Relaxed structures from a DFT study of N(CH3)3 adsorbed on Al/Ru-terminated RuAl(110)

They can include metastable forms and reference structures, such as a clean host or a free molecule. Learned potentials proposed many of the starting structures, and made any amorphous part.

A slab (Al32C3H9NRu32), relaxed in rev-vdW-DF2 with the first 32 atoms held:
77
Lattice="10.3674 0 0 -3.4558 9.7744 0 0 0 22.5" pbc="T T F"
Ru 0.864 1.222 6
Al 3.456 1.222 6
Ru 6.048 1.222 6
Al 8.639 1.222 6
Al 0 3.665 6
Ru 2.592 3.665 6
Al 5.184 3.665 6
Ru 7.776 3.665 6
Ru -0.864 6.109 6
Al 1.728 6.109 6
Ru 4.32 6.109 6
Al 6.912 6.109 6
Al -1.728 8.553 6
Ru 0.864 8.553 6
Al 3.456 8.553 6
Ru 6.048 8.553 6
Al 0 0 8.116
Ru 2.592 0 8.116
Al 5.184 0 8.116
Ru 7.776 0 8.116
Ru -0.864 2.444 8.116
Al 1.728 2.444 8.116
Ru 4.32 2.444 8.116
Al 6.912 2.444 8.116
Al -1.728 4.887 8.116
Ru 0.864 4.887 8.116
Al 3.456 4.887 8.116
Ru 6.048 4.887 8.116
Ru -2.592 7.331 8.116
Al 0 7.331 8.116
Ru 2.592 7.331 8.116
Al 5.184 7.331 8.116
Ru 0.883 1.211 10.208
Al 3.469 1.242 10.213
Ru 6.059 1.215 10.21
Al 8.651 1.235 10.212
Al 5.169 3.647 10.211
Al -0.013 3.65 10.21
Ru 2.58 3.674 10.209
Ru 7.755 3.675 10.207
Ru -0.858 6.105 10.209
Al 1.737 6.127 10.211
Ru 4.335 6.095 10.208
Al 6.934 6.141 10.246
Al -1.751 8.52 10.247
Al 3.447 8.538 10.211
Ru 0.848 8.569 10.207
Ru 6.043 8.556 10.205
Ru 2.608 0.016 12.283
Al 5.19 0 12.338
Ru -0.862 2.446 12.319
Al 1.726 2.446 12.336
Ru 4.321 2.447 12.329
Al 6.918 2.438 12.339
Ru 0.866 4.883 12.281
Al 3.449 4.891 12.337
Ru 6.034 4.867 12.283
Al 8.633 4.888 12.303
Al 0.002 7.332 12.302
Ru 2.594 7.332 12.319
Al 5.19 7.333 12.301
Ru 4.32 9.773 12.287
Al 6.907 9.77 12.3
Ru -2.587 7.333 12.502
N -2.539 7.347 14.861
H -1.309 9.075 14.968
H -1.692 5.41 15.088
H 6.291 5.897 15.057
H -0.507 6.745 15.054
H 5.733 7.595 15.108
H -3.064 9.392 15.097
C -1.5 6.442 15.411
C 6.527 6.906 15.425
C -2.258 8.706 15.387
H -1.517 6.484 16.518
H 6.579 6.896 16.531
H -2.187 8.677 16.492

A slab (Al32C3H9NRu32), relaxed in rev-vdW-DF2 with the first 32 atoms held:
77
Lattice="10.3674 0 0 -3.4558 9.7744 0 0 0 22.5" pbc="T T F"
Ru 0.864 1.222 6
Al 3.456 1.222 6
Ru 6.048 1.222 6
Al 8.639 1.222 6
Al 0 3.665 6
Ru 2.592 3.665 6
Al 5.184 3.665 6
Ru 7.776 3.665 6
Ru -0.864 6.109 6
Al 1.728 6.109 6
Ru 4.32 6.109 6
Al 6.912 6.109 6
Al -1.728 8.553 6
Ru 0.864 8.553 6
Al 3.456 8.553 6
Ru 6.048 8.553 6
Al 0 0 8.116
Ru 2.592 0 8.116
Al 5.184 0 8.116
Ru 7.776 0 8.116
Ru -0.864 2.444 8.116
Al 1.728 2.444 8.116
Ru 4.32 2.444 8.116
Al 6.912 2.444 8.116
Al -1.728 4.887 8.116
Ru 0.864 4.887 8.116
Al 3.456 4.887 8.116
Ru 6.048 4.887 8.116
Ru -2.592 7.331 8.116
Al 0 7.331 8.116
Ru 2.592 7.331 8.116
Al 5.184 7.331 8.116
Ru 0.859 1.225 10.205
Al 3.433 1.189 10.247
Ru 6.031 1.238 10.207
Al 8.63 1.207 10.211
Al 0.011 3.679 10.212
Ru 2.611 3.655 10.208
Al 5.197 3.685 10.213
Ru 7.787 3.658 10.21
Ru -0.884 6.119 10.207
Al 1.714 6.094 10.21
Ru 4.307 6.118 10.209
Al 6.897 6.09 10.211
Ru 0.87 8.548 10.209
Ru 6.063 8.538 10.208
Al -1.705 8.585 10.246
Al 3.465 8.57 10.211
Al 0.006 0.003 12.301
Al 5.185 0.001 12.302
Ru 7.777 0.001 12.319
Ru -0.864 2.442 12.287
Al 1.723 2.439 12.3
Al 6.918 2.443 12.338
Ru 4.336 2.459 12.283
Al -1.722 4.881 12.339
Ru 0.866 4.889 12.319
Al 3.454 4.889 12.336
Ru 6.049 4.891 12.329
Al -0.006 7.332 12.303
Ru 2.594 7.327 12.281
Al 5.178 7.335 12.337
Ru 7.762 7.311 12.283
Ru 2.596 0.002 12.502
N 2.644 0.015 14.862
H 3.877 1.742 14.968
H 0.549 0.265 15.11
H 2.122 2.061 15.098
H 0.033 7.853 15.089
H -2.349 8.341 15.06
H 1.22 9.186 15.054
C 2.927 1.374 15.387
C 0.227 8.884 15.412
C -2.112 9.35 15.427
H 2.999 1.346 16.492
H 0.211 8.926 16.518
H -2.06 9.341 16.533

A slab (Al32C3H9NRu32), relaxed in rev-vdW-DF2 with the first 32 atoms held:
77
Lattice="10.3674 0 0 -3.4558 9.7744 0 0 0 22.5" pbc="T T F"
Ru 0.864 1.222 6
Al 3.456 1.222 6
Ru 6.048 1.222 6
Al 8.639 1.222 6
Al 0 3.665 6
Ru 2.592 3.665 6
Al 5.184 3.665 6
Ru 7.776 3.665 6
Ru -0.864 6.109 6
Al 1.728 6.109 6
Ru 4.32 6.109 6
Al 6.912 6.109 6
Al -1.728 8.553 6
Ru 0.864 8.553 6
Al 3.456 8.553 6
Ru 6.048 8.553 6
Al 0 0 8.116
Ru 2.592 0 8.116
Al 5.184 0 8.116
Ru 7.776 0 8.116
Ru -0.864 2.444 8.116
Al 1.728 2.444 8.116
Ru 4.32 2.444 8.116
Al 6.912 2.444 8.116
Al -1.728 4.887 8.116
Ru 0.864 4.887 8.116
Al 3.456 4.887 8.116
Ru 6.048 4.887 8.116
Ru -2.592 7.331 8.116
Al 0 7.331 8.116
Ru 2.592 7.331 8.116
Al 5.184 7.331 8.116
Ru 0.88 1.206 10.207
Ru 6.052 1.218 10.205
Al 8.649 1.237 10.212
Al 3.479 1.254 10.246
Al -0.01 3.648 10.21
Al 5.161 3.633 10.247
Ru 2.586 3.669 10.209
Ru 7.759 3.68 10.208
Ru -0.851 6.1 10.209
Al 1.742 6.124 10.211
Ru 4.34 6.099 10.207
Al 6.926 6.128 10.213
Al -1.741 8.533 10.211
Al 3.445 8.539 10.211
Ru 0.845 8.563 10.208
Ru 6.037 8.56 10.21
Al 5.184 0.006 12.302
Ru 7.774 -0.001 12.287
Al 10.36 0.004 12.338
Ru -0.862 2.446 12.319
Al 1.732 2.438 12.303
Al 6.91 2.438 12.3
Al -1.725 4.886 12.336
Ru 0.86 4.887 12.281
Al 3.456 4.889 12.302
Ru 6.057 4.908 12.283
Ru -2.589 7.334 12.329
Al 0.006 7.326 12.337
Ru 2.592 7.333 12.319
Al 5.181 7.337 12.338
Ru -0.878 9.755 12.283
Ru 4.32 2.449 12.502
N 4.323 2.505 14.862
H 5.494 4.274 14.958
H 3.519 0.553 15.072
H 5.305 0.637 15.109
H 2.212 2.598 15.093
H 6.42 2.75 15.096
H 3.029 4.185 15.051
C 4.38 1.135 15.431
C 3.105 3.151 15.412
C 5.491 3.259 15.383
H 4.36 1.184 16.537
H 3.152 3.155 16.519
H 5.439 3.321 16.488

A slab (Al32C3H9NRu32), relaxed in rev-vdW-DF2 with the first 32 atoms held:
77
Lattice="10.3674 0 0 -3.4558 9.7744 0 0 0 22.5" pbc="T T F"
Ru 0.864 1.222 6
Al 3.456 1.222 6
Ru 6.048 1.222 6
Al 8.639 1.222 6
Al 0 3.665 6
Ru 2.592 3.665 6
Al 5.184 3.665 6
Ru 7.776 3.665 6
Ru -0.864 6.109 6
Al 1.728 6.109 6
Ru 4.32 6.109 6
Al 6.912 6.109 6
Al -1.728 8.553 6
Ru 0.864 8.553 6
Al 3.456 8.553 6
Ru 6.048 8.553 6
Al 0 0 8.116
Ru 2.592 0 8.116
Al 5.184 0 8.116
Ru 7.776 0 8.116
Ru -0.864 2.444 8.116
Al 1.728 2.444 8.116
Ru 4.32 2.444 8.116
Al 6.912 2.444 8.116
Al -1.728 4.887 8.116
Ru 0.864 4.887 8.116
Al 3.456 4.887 8.116
Ru 6.048 4.887 8.116
Ru -2.592 7.331 8.116
Al 0 7.331 8.116
Ru 2.592 7.331 8.116
Al 5.184 7.331 8.116
Ru 0.861 1.223 10.204
Al 3.451 1.225 10.196
Ru 6.035 1.208 10.243
Al 8.636 1.229 10.205
Al -0.001 3.666 10.213
Ru 2.589 3.668 10.204
Al 5.188 3.671 10.205
Ru 7.777 3.67 10.203
Ru -0.868 6.106 10.203
Al 1.721 6.111 10.206
Ru 4.315 6.11 10.209
Al 6.907 6.112 10.216
Al -1.731 8.547 10.206
Ru 0.873 8.569 10.243
Al 3.455 8.553 10.217
Ru 6.045 8.557 10.209
Al 0.023 0.002 12.338
Ru 2.597 0.005 12.279
Ru -0.864 2.448 12.303
Al 1.725 2.446 12.324
Ru 4.318 2.437 12.278
Al 6.913 2.454 12.305
Ru 0.859 4.885 12.303
Al 3.461 4.864 12.338
Ru 6.051 4.885 12.311
Al 8.637 4.889 12.338
Ru -2.588 7.328 12.312
Al -0.008 7.326 12.304
Ru 2.612 7.29 12.296
Al 5.194 7.325 12.336
Ru 4.365 9.772 12.293
Al 1.75 9.758 12.55
H 2.576 7.666 14.649
H 3.985 9.757 14.677
N 1.873 9.658 14.843
H 0.828 7.828 15.046
H 3.261 0.195 15.113
H 6.629 1.538 15.062
H 4.258 1.677 15.134
C 1.826 8.24 15.24
C 6.619 0.459 15.258
C 4.215 0.625 15.459
H 6.804 0.279 16.334
H 2.069 8.121 16.313
H 4.265 0.575 16.563
